Formula & Symmetry & Case & Theory & Remark & Result \\
\hline
amorphous Si₂N₂O with 1.7 NH₂, 3.4 OH and 3.4 NH per nm², after adsorbing 5.1 HCl per nm² & - & 1.18 nm² cell & r²SCAN+rVV10 & a rebuilt layer, which a real surface needn't reach; one patch of a glass that a learned potential made; the starting surface has a lower form & Bader charge state (average net charge) of newly added H attached to 1 N 0.47 e; mean H-N bond length for added H bonded to 1 N 1.037 Å \\
Ni2Si & Pnma & K migration by the vacancy mechanism, on Ni's site, paired with a vacancy of Ni, axes b < a < c, rich limits set by the pure elements or spontaneous vacancies, ignoring other compounds & r2SCAN & this method missed its lab check; an upper bound; diffusion in real samples may be far faster & diffusion activation energy at the equilibrium vacancy concentration under Ni-rich conditions 2.17 eV; diffusion activation energy at the equilibrium vacancy concentration under Si-rich conditions 1.38 eV \\
amorphous InGaZnO4 of low density (5.53 g/cm³) & - & In atom (bonded to 5 O; to 6 O without the defect; 2.74 Å from the defect) at an O vacancy with one H 2.5 Å away (charge -1; as H on metal; the missing O was bonded to 4 In; the metals nearest to the vacant site are In at 1.9 Å, In at 2.0 Å, In at 2.5 Å, In at 2.7 Å and Ga at 3.6 Å) & LAK on r²SCAN geometries & such values missed their lab check, which had only other elements; a learned potential made the glass; metals trap two of the electrons, and in HSE06 such forms are almost never as stable as charge +1; includes a lasting rearrangement of the glass & C_Q (e²qQ/h) of ¹¹⁵In 220 MHz \\
bare tetragonal SrTiO3(001), SrO-ended & - & ordered monolayer of the thiol C12H26S (R-SH → RS* + H*, R = dodecyl, H* on a surface anion), 3.3 molecules per nm², 1 per cell & BEEF-vdW on rev-vdW-DF2 geometries & this kind of calculation missed its lab check; such changes were mostly too negative & ΔΦ (vacuum level shift, no band bending) 2.52 eV \\
OsAl & Pm-3m & In on Al's site & r2SCAN & - & partial charge on indium from Bader analysis 0.72 e; μ(In) 0 μB; Ω_rel 7.0 Å3; shortest In-Os interatomic distance 2.67 Å; shortest In-Al interatomic distance 3.01 Å \\
the gas-phase protolysis IrCl3 + HCOOH → Ir(HCOO)Cl2 + HCl & - & - & PBE0-D3(BJ)//ωB97X-D3(BJ) & the same calculation in ωB97M-V missed its lab check on activation energies; strong spin-orbit coupling is left out & enthalpy of activation at 298 K (triplet pathway, from separated reactants) -7.4 kJ/mol \\
Mo(110) with half a monolayer of O adsorbed at three-fold hollows in a (2×1) pattern & - & F atom (bonded to C) of intact adsorbed CF2, coverage 0.89 per nm² & r²SCAN on r²SCAN+rVV10 geometries & - & ground-state Bader charge of F -0.66 e; final-state Bader charge of F, including the core-hole charge 0.03 e; extra electrons in the adsorbate's Bader volumes with the core hole relative to the ground state (overestimate of charge transfer) 0.66 \\
baddeleyite-type hafnia & - & copper atom occupying a hafnium lattice site (Cu_{Hf}), charge -2, 1 unpaired electron, Cu relaxed off the site, no free-carrier scattering, 1e20 defects/cm³, 300 K, relaxation-time approximation & PBEsol (partly with r²SCAN force constants) + T-matrix and Boltzmann transport & the same calculation in r2SCAN missed its lab check on dopants that give free carriers; the defect's scattering is probably a little low; leaves out scattering by the defect's spin or reorientation; the host's anharmonic force constants fit less well than usual & cut-off frequency below which phonon modes account for 50% of the lattice heat conduction 2.1 THz; MFP below which phonons contribute 50% of the lattice thermal conductivity 34 nm \\
gas-phase conversion of ZrHF₃ to ZrH₂F₂ via protonolysis by H₂ with release of HF & - & - & collision-limit rate theory on PW6B95-D3(BJ)//ωB97X-D3(BJ) & the same calculation in ωB97M-V missed its lab check on rates; no saddle was found, and the real rate may be far lower & upper bound on log10(k_∞/cm³ molecule⁻¹ s⁻¹) at 100 °C -39.2; upper bound on log10(k_∞/cm³ molecule⁻¹ s⁻¹) at 200 °C -32.5; upper bound on log10(k_∞/cm³ molecule⁻¹ s⁻¹) at 300 °C -28.2; upper bound on log10(k_∞/cm³ molecule⁻¹ s⁻¹) at 400 °C -25.2 \\
gaseous HfCl3(hmds) & - & name: (bis(trimethylsilyl)amido)trichlorohafnium & G0W0@ωB97X-D3(BJ)//ωB97X-D3(BJ) & not checked against measurements & IE of occupied level 7, numbered from the top with degenerate levels merged 12.0 eV; IE of occupied level 8, numbered from the top with degenerate levels merged 12.4 eV; IE of occupied level 9, numbered from the top with degenerate levels merged 12.4 eV; IE of occupied level 10, numbered from the top with degenerate levels merged 12.6 eV; IE of occupied level 11, numbered from the top with degenerate levels merged 12.8 eV; IE of occupied level 12, numbered from the top with degenerate levels merged 13.5 eV \\
glassy TeO₂ & - & reaction Te-O + NH3 → Te-NH2 + H-O of one molecule with one Te-O bond, at one 1.99 Å bond picked as typical, with the attacked Te bonded to 4 O, and the leaving O to 2 Te at an angle of 123° to the bond & PBE0-D3(BJ) on r²SCAN+rVV10 geometries & barely checked against measurements; a learned potential made the glass; other bonds change too; probably about 0.2 eV too low, to judge by coupled cluster on molecules; includes the molecule's move from another atom, where it may react more easily; the attacked bond doesn't fully break & energy barrier relative to the most stable pre-reaction complex at the bond 1.55 eV \\
(111) facet of MgO, hydroxylated to 13.1 bridging OH per nm² & - & C atom (bonded to 3 H and Ga; one of 3 alike) of intact adsorbed GaMe3, coverage 1.09 per nm² & PBEsol ΔSCF on r²SCAN+rVV10 geometries & its lab check passed, but had no case like this & C 1s binding energy (referenced to the vacuum level of the adsorbate-free surface, calibrated to one measured line) 286.93 eV \\
reaction Hf(N(CH3)2)(NH2)(Cp)* → Hf(N(CH3)2)(Cp)* + NH2* on Hf/N-terminated HfN(100) & - & - & RPBE//rev-vdW-DF2 & this method puts whole depositions too far uphill & energy of reaction with all species adsorbed separately 0.50 eV \\
a free-standing (112) film of 8 cation layers cut from tetragonal (P42/nmc) Hf0.5Zr0.5O2 & - & indexed on a 3.6 × 3.6 × 5.2 Å cell, Hf and Zr in alternate planes, with 1 × (O replaced by NH) on each face per 37 Å² cell & HSE06 on r²SCAN+rVV10 geometries & not checked against measurements; it may have no barrier to the lower form; sensitive to the arrangement of H; only metastable; the k-mesh can miss a band edge & electron affinity measured from the bulk E_C to the mean of the two surface vacuum levels 1.27 eV \\
SiH₃N(CH₃)₂* → N(CH₃)₂* + SiH₃* step on MnP-type RhSi(011) (setting b < a < c) with Si termination and 12.6 Si atoms nm⁻² of precoverage & - & 1.58 nm² cell & RPBE//rev-vdW-DF2 & not checked against measurements; the search may have missed a lower arrangement of the layer & energy of reaction with all species adsorbed separately -0.66 eV \\
titanium diboride & P6/mmm, hexagonal & lithium atom occupying a titanium lattice site (Li_{Ti}) & optB86b-vdW on r²SCAN geometries & not checked against measurements; may not be converged with the cell's size & dissolution energy of Li with elemental bulk Li and Ti as reference states 3.13 eV \\